First-principles data

crystal; space group; system; functional; remark; result
RhB; P63/mmc; neutral Rh-on-B antisite, 32-atom cell; r2SCAN; -; "mean outward displacement of first-shell atoms from the defect site 0.184 angstrom; largest displacement of a host atom 0.244 angstrom"
Ba2SrAl2As4; P-1; neutral vacancy on the As sublattice (VAs) (7-fold site), supercell size: 36 atoms; r2SCAN; doubtful: the result may have an error that comes from the set-up or the analysis; mean outward displacement of first-shell atoms from the defect site -0.100 angstrom
PdCuZnAl; P4mm; neutral Cu vacancy, 32-atom cell; r2SCAN; -; "mean outward displacement of first-shell atoms from the defect site -0.068 angstrom; largest displacement of a host atom 0.097 angstrom"
Tl3SeI; P63/mmc; neutral I vacancy, 30-atom cell; r2SCAN; -; "mean outward displacement of first-shell atoms from the defect site 0.092 angstrom; largest displacement of a host atom 0.120 angstrom"
zincblende gallium nitride; F-43m; neutral vacancy on the N sublattice (VN), supercell size: 32 atoms; PBEsol; -; "mean outward displacement of first-shell atoms from the defect site -0.047 angstrom; largest displacement of a host atom 0.047 angstrom"
Hf3BSe3; P21/m; neutral vacancy on the Se sublattice (VSe) (5-fold site), supercell size: 28 atoms; r2SCAN; -; "mean outward displacement of first-shell atoms from the defect site 0.030 angstrom; largest displacement of a host atom 0.062 angstrom"
Ti4RuCoCu2; P4mm; neutral Ti-on-Ru antisite defect (TiRu), supercell size: 32 atoms; r2SCAN; doubtful; "mean outward displacement of first-shell atoms from the defect site 0.026 angstrom; largest displacement of a host atom 0.093 angstrom"
RbNa2Au3Bi2; R-3m; neutral vacancy on the Na sublattice (VNa), supercell size: 32 atoms; r2SCAN; -; "mean outward displacement of first-shell atoms from the defect site -0.048 angstrom; largest displacement of a host atom 1.159 angstrom"
VHfTaC3; P3m1; neutral Ta-on-V antisite (site 2 of 2), 48-atom cell; r2SCAN; -; "mean outward displacement of first-shell atoms from the defect site 0.044 angstrom; largest displacement of a host atom 0.142 angstrom"
Ni5Si2; Cccm; neutral vacancy on the Ni sublattice (VNi) (12-fold site), supercell size: 28 atoms; r2SCAN; -; "mean outward displacement of first-shell atoms from the defect site -0.056 angstrom; largest displacement of a host atom 0.199 angstrom"
LiReO3; R3c; neutral Re vacancy, 40-atom cell; r2SCAN; -; "mean outward displacement of first-shell atoms from the defect site 0.181 angstrom; largest displacement of a host atom 1.376 angstrom"
Hf2TiZrO8; I-4; neutral Zr-on-Hf antisite defect (ZrHf) (8-fold site), supercell size: 48 atoms; r2SCAN; -; "mean outward displacement of first-shell atoms from the defect site 0.011 angstrom; largest displacement of a host atom 0.015 angstrom"
Mg3Zn8Ga; Cm; neutral vacancy on the Mg sublattice (VMg) (next to 4 Mg and 12 Zn), supercell size: 36 atoms; PBEsol; -; "mean outward displacement of first-shell atoms from the defect site -0.032 angstrom; largest displacement of a host atom 0.137 angstrom"
SrCa5Ag6; P2/m; neutral Ag vacancy (next to 6 Ag, 6 Ca and 2 Sr), 24-atom cell; r2SCAN; -; "mean outward displacement of first-shell atoms from the defect site 0.012 angstrom; largest displacement of a host atom 0.093 angstrom"
Sr3Fe2SnO9; P-3; neutral vacancy on the Fe sublattice (VFe), supercell size: 45 atoms; r2SCAN; -; "mean outward displacement of first-shell atoms from the defect site 0.201 angstrom; largest displacement of a host atom 0.268 angstrom"
InBiO4; P2/c; neutral vacancy on the O sublattice (VO) (next to 2 Bi and 1 In), supercell size: 24 atoms; HSE06; -; "mean outward displacement of first-shell atoms from the defect site 0.067 angstrom; largest displacement of a host atom 0.237 angstrom"
Ti4GaC2S; P-6m2; neutral S-on-C antisite defect (SC), supercell size: 32 atoms; r2SCAN; -; "mean outward displacement of first-shell atoms from the defect site 0.149 angstrom; largest displacement of a host atom 0.165 angstrom"
ordered GaAs0.125Sb0.875; Amm2; neutral vacancy on the Ga sublattice (VGa) (site 2 of 5), supercell size: 32 atoms; r2SCAN; -; "mean outward displacement of first-shell atoms from the defect site -0.279 angstrom; largest displacement of a host atom 0.292 angstrom"
La2GaSb4; P-4m2; neutral Ga-on-La antisite defect (GaLa), supercell size: 28 atoms; r2SCAN; -; "mean outward displacement of first-shell atoms from the defect site -0.024 angstrom; largest displacement of a host atom 0.127 angstrom"
In3Al3P4As2; P3m1; neutral vacancy on the P sublattice (VP) (site 3 of 4), supercell size: 36 atoms; r2SCAN; -; "mean outward displacement of first-shell atoms from the defect site -0.154 angstrom; largest displacement of a host atom 0.887 angstrom"
BaMnIrAs2; I-4m2; neutral vacancy on the Mn sublattice (VMn), supercell size: 25 atoms; r2SCAN; not the ground state; "mean outward displacement of first-shell atoms from the defect site -0.238 angstrom; largest displacement of a host atom 0.252 angstrom"
GaAl5N4P2; Cm; neutral Al-on-P antisite (site 2 of 2), 24-atom cell; r2SCAN; -; "mean outward displacement of first-shell atoms from the defect site 0.093 angstrom; largest displacement of a host atom 0.298 angstrom"
Mo4AlGeC2; P-6m2; neutral vacancy on the Mo sublattice (VMo) (site 1 of 2), supercell size: 32 atoms; r2SCAN; -; "mean outward displacement of first-shell atoms from the defect site -0.072 angstrom; largest displacement of a host atom 0.082 angstrom"
V6RuPd; Pm-3; neutral vacancy on the Pd sublattice (v_Pd), supercell size: 32 atoms; r2SCAN; -; "mean outward displacement of first-shell atoms from the defect site -0.024 angstrom; largest displacement of a host atom 0.026 angstrom"